Computed values

[r²SCAN+U] Cr₃P₄O₁₄ (P1̄): nearest neighbours (P–O) = 1.49 Å, nearest neighbours (Cr–O) = 1.96 Å
[r2SCAN] WTi (P2₁/m): elastic constant (C46) = 0.0 GPa
[r2SCAN] SnZnBa (P6₃/mmc): nearest neighbours (Zn–Sn) = 2.70 Å, nearest neighbours (Ba–Sn) = 3.68 Å, nearest neighbours (Ba–Zn) = 3.68 Å
[r2SCAN] Ti₃Hf₂N₄ (P3̄m1): absorption of a small sphere in water (400 to 700 nm) = 25 μm²/μm³, absorption of a small sphere in water (700 to 1350 nm) = 6.2 μm²/μm³
[HSE06] Rb2BaNb2O7 (C2/m): calculated least direct gap = 3.53 eV, calculated band gap with spin-orbit coupling = 3.14 eV
[r2SCAN] Zn3Rh3O8 (R-3m): largest spin moment within a sphere = 0.15 μB
[HSE06] Ag₈Ba₂S₇ (Pmn2₁): calculated band gap = 2.0 eV
[r²SCAN+rVV10 shifted to the HSE06 gap] NaIBr₄ (C2/c): refractive index at 589 nm (at 18° from c) = 1.68, refractive index at 589 nm (at 11° from a) = 2.72, refractive index at 589 nm (along b) = 2.84
[r2SCAN] InAg₂Sc₃ (P4/mmm): calculated band gap = 0.0 eV
[r2SCAN] Y2PtCu (Pmc21): mean Bader basin volume (Y) = 16.5 Å³, mean Bader basin volume (Pt) = 31.1 Å³, mean Bader basin volume (Cu) = 23.4 Å³
[r2SCAN] Pt₂Ni₃La (P6/mmm): resistivity times mean free path along worst axis = 16.7 ×10⁻¹⁶ Ω m², spin polarisation of current = 15 %
[r2SCAN] Ga₆Y₂Sr (P6/mmm): formation energy = -0.7 eV per atom
[r2SCAN] AuPt₂Sr₄ (R3̄m): states at Fermi level with spin-orbit coupling = 0.59 per eV per atom
[r2SCAN] Ga₃PtPdRhSc₃ (P6̄): absorption of a small sphere in water (400 to 700 nm) = 14 μm²/μm³, absorption of a small sphere in water (700 to 1350 nm) = 6.0 μm²/μm³
[r2SCAN] CsZnRhF6 (Imma): volume = 16 Å³ per atom
[r2SCAN] BaNi3As2 (C2/m): electrons per atom (filled shells, Ba 5p) = 6.0, band centre from the Fermi level (filled shells, Ba 5p) = -13.88 eV, electrons per atom (filled shells, Ni 3d) = 8.9, band centre from the Fermi level (filled shells, Ni 3d) = -1.95 eV, electrons per atom (filled shells, As 4s) = 1.7, band centre from the Fermi level (filled shells, As 4s) = -11.73 eV
[r2SCAN] Y4FeGa12 (Im-3m): absorption of a small sphere in water (400 to 700 nm) = 12 μm²/μm³, absorption of a small sphere in water (700 to 1350 nm) = 3.7 μm²/μm³
[r2SCAN] PdY₂GeSi (C2/m): plasma frequency = 2.66 eV, rms Fermi velocity = 3.92 ×10⁵ m/s, resistivity times mean free path = 29.3 ×10⁻¹⁶ Ω m², lowest plasma frequency = 2.10 eV, highest plasma frequency = 2.97 eV, resistivity times mean free path along best axis = 24.0 ×10⁻¹⁶ Ω m²
[HSE06] La2MnSnSe5 (Cmc21): calculated band gap = 1.0 eV
[r2SCAN] VBa₄N₄ (P1̄): elastic constant (C24) = -15.4 GPa, elastic constant (C25) = -5.0 GPa, elastic constant (C26) = -0.8 GPa, elastic constant (C34) = -6.7 GPa, elastic constant (C35) = -4.2 GPa, elastic constant (C36) = -5.7 GPa
[r2SCAN] VIrO₅ (C2/c): log moment slope with log volume = 1.46, hydrostatic bulk modulus = 34.8 GPa
[r²SCAN+U] Rh₃NiK₂F₁₂ (R3̄m): magnetic moment = 0.1 μB per atom
[r2SCAN] Rb3Tm(BO3)2 (P-3m1): electron density of states mass = 0.56 m_e, effective density of conduction states at 300 K = 1.1e+19 per cm³, distance to the next conduction band = 2.23 eV, hole mass = 2.1 m_e, hole density of states mass = 3.8 m_e, effective density of valence states at 300 K = 1.9e+20 per cm³
[r²SCAN+U] Ni₃P₂O₈ (Cmce): Curie Weiss temperature = -5.2 K